Relaxed structures from a DFT study of the gas-phase protolysis Ta(CH3)2(NH2)Cl2 + NH3 → Ta(CH3)(NH2)2Cl2 + CH4

They can include metastable forms and fragments. Learned potentials proposed many of the starting structures.

A free molecule (2 C, 2 Cl, 8 H, 1 N and 1 Ta atoms, singlet), relaxed in ωB97X-D3(BJ):
14
pbc="F F F"
Ta 0.051 0.231 0.008
C 1.005 -1.065 -1.426
H 2.097 -1.116 -1.303
H 0.765 -0.809 -2.469
H 0.594 -2.074 -1.223
C -1.369 -0.633 1.38
H -1.053 -0.567 2.431
H -2.381 -0.213 1.274
H -1.42 -1.706 1.107
Cl -1.675 0.608 -1.506
Cl 1.762 -0.212 1.519
N 0.463 2.153 0.059
H -0.042 2.85 -0.469
H 1.203 2.554 0.617

A free molecule (1 C, 2 Cl, 7 H, 2 N and 1 Ta atoms, singlet), relaxed in ωB97X-D3(BJ):
13
pbc="F F F"
Ta 0.22 0.068 0.118
C -1.596 -0.399 -0.934
H -2.432 -0.462 -0.217
H -1.494 -1.379 -1.429
H -1.839 0.359 -1.694
Cl 0.032 -1.846 1.433
Cl 0.639 2.036 -1.058
N -0.059 1.167 1.749
H 0.098 2.164 1.787
H -0.16 0.778 2.675
N 1.85 -0.709 -0.709
H 2.488 -0.185 -1.29
H 2.252 -1.593 -0.431

The reactants' complex (2 C, 2 Cl, 11 H, 2 N and 1 Ta atoms, singlet), relaxed in ωB97X-D3(BJ):
18
pbc="F F F"
Ta 0.195 0.462 0.069
C 1.276 -0.474 -1.606
H 2.219 0.082 -1.736
H 0.701 -0.373 -2.544
H 1.539 -1.534 -1.463
C -1.058 -0.002 1.82
H -0.754 0.683 2.629
H -2.122 0.197 1.6
H -0.961 -1.029 2.207
Cl -1.531 1.404 -1.234
Cl 1.961 -0.36 1.385
N 0.883 2.299 0.287
H 1.715 2.513 0.82
H 0.469 3.132 -0.105
N -1.004 -1.519 -0.475
H -0.538 -2.316 -0.049
H -1.956 -1.49 -0.125
H -1.034 -1.675 -1.477
